Simulation summary

formula & space group & system & theory & mean outward NN displacement Δr around the defect [Å] & max. displacement of host atoms [Å] \\
\hline
In2Ga2SSe3 & P3m1 & neutral Se vacancy (site 2 of 3), 32-atom cell & PBE+D3(BJ) & -0.124 & 0.368 \\
LiMnO$_{2}$ & #13 & neutral $\mathrm{Li_{Mn}}$, supercell of 32 atoms & PBE & 0.056 & 0.331 \\
Zr$_{3}$O & #167 & neutral $\mathrm{V_{O}}$, supercell of 32 atoms & PBE & 0.008 & 0.048 \\
HfZrTi2N2 & Cmmm & neutral Zr vacancy, 24-atom cell & r2SCAN & 0.033 & 0.093 \\
GeSi$_{2}$N$_{4}$ & #6 & neutral $\mathrm{V_{N}}$ (site 3 of 8), supercell of 28 atoms & PBE & -0.073 & 0.157 \\
Ga$_{2}$SbAs & #115 & neutral $\mathrm{V_{Ga}}$ (next to 4 As), supercell of 24 atoms & LDA & -0.203 & 0.243 \\
Cd$_{3}$ZnS$_{3}$Se & #46 & neutral $\mathrm{S_{Se}}$, supercell of 32 atoms & PBEsol & -0.082 & 0.091 \\
SiO$_{2}$ & #1 & neutral $\mathrm{V_{O}}$ (site 1 of 8), supercell of 24 atoms & PBEsol & -0.158 & 0.291 \\
zinc-blende CdO & - & neutral $\mathrm{V_{O}}$, supercell of 32 atoms & PBE & -0.208 & 0.208 \\
RbKH2 & R-3m & neutral Rb vacancy, 28-atom cell & PBE & 0.242 & 0.242 \\
VZn$_{3}$ & #221 & neutral $\mathrm{Vac_{V}}$, supercell of 32 atoms & PBEsol & -0.044 & 0.044 \\
MoNbTe$_{4}$ & #187 & neutral $\mathrm{V_{Nb}}$, supercell of 24 atoms & rev-vdW-DF2 & 0.004 & 0.063 \\
AlSb & F-43m & neutral Sb vacancy, 54-atom cell & PBEsol & -0.293 & 0.293 \\
Li$_{3}$Pb & #225 & neutral $\mathrm{V_{Pb}}$, supercell of 32 atoms & PBEsol & 0.029 & 0.208 \\
Cu$_{3}$In$_{2}$AlO$_{6}$ & #164 & neutral $\mathrm{V_{Al}}$, supercell of 48 atoms & PBEsol & 0.252 & 0.262 \\
Cu$_{2}$Mn$_{2}$AsSb & #99 & neutral $\mathrm{V_{As}}$, supercell of 24 atoms & PBEsol & -0.266 & 1.980 \\